First-principles data

| compound | space group | case | functional | remark | result |
|---|---|---|---|---|---|
| BaP3 | C2/m | - | HSE06 hybrid DFT | - | computed largest spacing between adjacent energy levels near the Fermi level 1.199 eV; computed occupied-unoccupied gap 1.199 eV |
| Zn$_5$CdTe$_6$ | R3 | neutral Te vacancy (site 1 of 4), 24-atom cell | GGA-PBEsol | - | computed largest spacing between adjacent energy levels near the Fermi level 1.258 eV; computed occupied-unoccupied gap 1.258 eV |
| Al$_5$GaAs$_3$Sb$_3$ | Pm | - | HISS | - | computed largest spacing between adjacent energy levels near the Fermi level 1.683 eV; computed occupied-unoccupied gap 1.683 eV |
| Cu$_4$As$_4$ClF$_{19}$ | P1 | - | r²SCANh | not the ground state; doubtful | computed largest spacing between adjacent energy levels near the Fermi level 3.013 eV |
| ordered Sn$_{0.125}$Si$_{0.375}$Ge$_{0.5}$ | Fmm2 | - | MS1 | - | computed largest spacing between adjacent energy levels near the Fermi level 0.895 eV; computed occupied-unoccupied gap 0.895 eV |
| CsBeBr3 | C2/m | - | HSE06 hybrid DFT | - | computed largest spacing between adjacent energy levels near the Fermi level 5.877 eV; computed occupied-unoccupied gap 5.877 eV |
| scheelite SrWO4 | I41/a | Mn substituting for W, 1 in 8 | B3LYP | - | computed largest spacing between adjacent energy levels near the Fermi level 2.473 eV; computed occupied-unoccupied gap 2.473 eV; net μ$_{spin}$ per cell 1 μB; maximum site-projected spin moment 0.815 μB |
| Cd5STe4 | Cm | neutral Cd vacancy (site 3 of 5), 30-atom cell | HISS | - | computed largest spacing between adjacent energy levels near the Fermi level 1.356 eV; maximum site-projected spin moment 0.273 μB |